Calculated properties

Q: What does SevenNet-l3i5+D3(BJ) (machine-learned potential) give for scandium orthoarsenate [P2/c, #13]?
A: The formation energy is -2.25 eV per atom.

Q: What does DFT-PBEsol give for InGaAlSb₃ (indium gallium aluminum antimonide) [Cmc2₁, #36]?
A: The formation energy is -0.09 eV per atom.

Q: What does DFT-HSE06 give for BiKSTe [R3m, #160]?
A: The formation energy is -0.74 eV per atom.

Task: estimate the SevenNet-0 (machine-learned potential) result for TiAgAl₅ intermetallic [P4/mmm, #123].
Answer: formation energy -0.24 eV per atom

Q: What does r2SCAN+rVV10 give for RuRhCdSn intermetallic [F4̄3m, #216]?
A: The formation energy is -0.17 eV per atom.

Q: What does PET-MAD-S 1.6 (machine-learned potential) give for Ga₂GeSe [I4̄2d, #122]?
A: The formation energy is -0.34 eV per atom.

Task: estimate the SOGGA result for MgRuGa intermetallic [Pmmm, #47].
Answer: formation energy -0.14 eV per atom

Task: estimate the MACE-MPA-0 (machine-learned potential) result for CdZnTe₂ (cadmium zinc telluride) [P4̄m2, #115].
Answer: formation energy -0.48 eV per atom

Q: What does DFT-r2SCAN give for S₄SeTeY₄ [C2/m, #12]?
A: The formation energy is -2.27 eV per atom.

Task: estimate the DFT-PBEsol result for IrAlF₆ (iridium aluminum fluoride) [R3̄, #148].
Answer: formation energy -2.35 eV per atom

Q: What does DFT-r2SCAN give for MgZnO₂ (magnesium zinc oxide) [I4₁/amd, #141]?
A: The formation energy is -2.30 eV per atom.

Task: estimate the DFT-HSE06 result for Se₃Te₂Zn₅ [R3m, #160].
Answer: formation energy -0.74 eV per atom